First-principles data

Crystal, Case, Functional, Remark, Result
otherwise clean 1 ML Ge/Si(001)-(2×1), "reaction PH2* → PH* + H* (decomposition of an adsorbed fragment; the group's H moves to a surface Ge atom that is two bonds from its site, and its P atom bonds to a surface Ge atom that is two bonds from its site) at the two atoms of one dimer (Ge-PH2 and Ge-H), 2.36 nm² cell", transition-state theory on HSE06-D3(BJ)//r2SCAN+rVV10, "r2SCAN+rVV10 missed its lab check on barriers; a spin crossing wasn't calculated; a state with two lone dangling bonds may have a lower, spin-polarized form", "log k (base 10, s⁻¹), 400 °C 3.4; log k (base 10, s⁻¹), 600 °C 5.5; log k (base 10, s⁻¹), 800 °C 6.9; log k (base 10, s⁻¹), 1000 °C 7.8"
bare Rh(111), "C atom (bonded to 3 H and Al) of intact adsorbed AlMe3, coverage 1.01 per nm²", r2SCAN ΔSCF on r2SCAN+rVV10 geometries, not checked against measurements, "chemical shift of the carbon 1s binding energy relative to carbon bound to 3 H and Al in vapour-phase trimethylaluminium, after adding the work function that the surface has before adsorption -1.07 eV; initial-state part of the C 1s shift (relative to C bonded to 3 H and Al in gaseous AlMe3, after adding the adsorbate-free surface's work function) 0.87 eV; final-state (screening) part of the C 1s shift (relative to C bonded to 3 H and Al in gaseous AlMe3, after adding the adsorbate-free surface's work function) -1.94 eV"
dissociative ionization of gaseous ZrH by electron impact to give Zr + H⁺ + 2 e⁻, -, r2SCAN-D4//ωB97X-D3(BJ), not checked against measurements; a ground state's spin is unsure; an atom's spin-orbit lowering may be too small, thermochemical onset at 0 K 16.50 eV
tungsten at the coincidence-lattice interface of copper (111) with the (0001) face of β-phase Si3N4, "one solute atom per 0.50 nm², matched at 9:1 surface cells, rotated by 0°, Si3N4 strained by -0.3% and -0.3%", RPBE, "the same calculation in r2SCAN missed its lab check; an idealized interface, with no sites tried inside the Si3N4; the conductor would break within itself first; the fracture surfaces are metastable; includes a transfer of charge that parted faces wouldn't have", "Rice-Wang change in work of separation per solute atom, solute on the Si3N4 fracture surface (negative if embrittling) 0.44 eV"
Al_5 cluster adsorbed on Ag(111), unreacted with the surface, PBEsol, the same calculation in r2SCAN+rVV10 missed its lab check, energy of the heaped or upright form less the flat-lying form 0.60 eV
amorphous indium-gallium oxide (3:1 In:Ga), "In atom (bonded to 6 O at 2.12 to 2.34 Å), defect-free, quenched sample 4", LAK on r2SCAN geometries, "such values missed their lab check, which had only other elements; a learned potential made the glass", QCC C_Q for In-115 175 MHz
hcp-Ru STGB (11-21)[1-100] with Mo solute, one solute atom per 0.84 nm², r2SCAN, only its sign was checked against measurements; the host has moments that may be an artifact, "change in ideal work of separation per segregant atom, Rice-Wang thermodynamic model, segregant at its most favourable site on either fracture surface (negative if embrittling) -0.11 eV; change in work of separation per unit area (solute at its most stable site on either fracture surface) -0.02 J m⁻²"
"bare, unpassivated (110) GaAs", "C atom (bonded to 2 H, C and S) of intact adsorbed EtSH, coverage 0.74 per nm²", HSE06 ΔSCF on r2SCAN+rVV10 geometries, "not checked against measurements; less sure, as electrons probably drifted into a level that the hole pulls down", "core-level C 1s binding-energy shift (relative to C bonded to 2 H, C and S in gaseous EtSH) -0.73 eV"
pair of neutral B and Mg atoms in vacuum, "lowest electronic state found, spin-unrestricted", scalar-relativistic r2SCAN, -, S² expectation value at an internuclear distance of 0.07 Å 0.76; S² expectation value at an internuclear distance of 0.1 Å 0.76; S² expectation value at an internuclear distance of 0.125 Å 0.76; S² expectation value at an internuclear distance of 0.15 Å 0.76; S² expectation value at an internuclear distance of 0.2 Å 0.77; S² expectation value at an internuclear distance of 0.25 Å 3.76
monoclinic CoGe, "r2SCAN structure, axes b < c < a", HSE06, -, ⟨v_F⟩ 7.03 ×10⁵ m/s
gas-phase dissociation IrCp(CO)(CNMe) → Ir(CO)(CNMe) + Cp, CNMe: methyl isocyanide, ωB97M-V//ωB97X-D3(BJ), not checked against measurements, bond dissociation energy (BDE) at 0 K 3.76 eV
"a-InGaZnO4 (low density, 4.75 g/cc)", "Ga atom (bonded to 4 O; 3.19 Å from the defect) at interstitial H (charge -1; as H on metal; nearest metals In at 1.9 Å, In at 1.9 Å, Ga at 3.2 Å, Ga at 3.2 Å and Zn at 3.3 Å)", r2SCAN, such values missed their lab check; a learned potential made the glass; usually not the lowest form at this charge; includes a lasting rearrangement of the glass, nuclear quadrupole coupling constant C_Q of ⁷¹Ga 16.2 MHz; asymmetry parameter of the nuclear quadrupole interaction 0.70
"GaEt3 adsorbed on 4H-SiC(0001), with one OH on each top Si atom", "coverage 1.02 per nm², intact", r2SCAN+rVV10, an idealized termination, closest-contact distance between adsorbate Ga and surface O atoms not bonded to each other 2.87 angstrom
polar orthorhombic O2Zr, Ir_Zr, DD-RSH-CAM, -, minimum stable charge state -3 e
tetragonal O3SrTi, "V_O–V_Sr, charge +1, spin 1/2, on the O site with 4 Sr and 2 Ti at a mean 2.49 Å, about C1 symmetry, nucleus: O with 2 Ti at 1.87 to 1.94 Å and 3 Sr at 2.77 to 2.84 Å, 2.68 Å from the atom with the most spin", HSE06, this charge is never the stable one; some of the distortion may be the host's own, ¹⁷O A_iso -1.61 MHz; anisotropic part b of the ¹⁷O hyperfine interaction (A∥ = a_iso + 2b) -2.35 MHz; quadrupolar coupling constant χ of oxygen-17 -0.95 MHz; nuclear quadrupole coupling asymmetry η 0.77; site spin magnetisation (Voronoi-cell integration) 0.010 electrons; p-projected spin magnetization within the atom's PAW sphere 0.011 electrons
Pt(CH2CHCH2)(ads) → Pt(CH2CHCH)(ads) + H(ads) on Si-terminated PtSi(011) (axes b < a < c), -, harmonic transition-state theory on optB88-vdW//rev-vdW-DF2, "the same calculation in rev-vdW-DF2 missed its lab check on barriers; the barrier may be too low, as DFT didn't follow the whole path", "decadic logarithm of the forward rate coefficient in s⁻¹ at 200 °C 2.7; decadic logarithm of the forward rate coefficient in s⁻¹ at 300 °C 4.5; decadic logarithm of the forward rate coefficient in s⁻¹ at 400 °C 5.7; log₁₀(k_−1/s⁻¹), reverse step, per site with θ = 1 for each reacting adsorbate, T = 300 °C 3.6"